Computed values

BiLiTe2 (space group R-3m, #166)
functional: rev-vdW-DF2
net moment: 0.00 μB per atom

NbRhSb (space group F-43m, #216)
functional: r2SCAN+rVV10
net moment: 0.33 μB per atom

LiReN2 (space group R3m)
functional: DFT (r2SCAN)
net moment: 0.00 μB per atom

KBiTe2 (space group R-3m)
functional: hybrid DFT (HSE06)
net moment: 0.00 μB per atom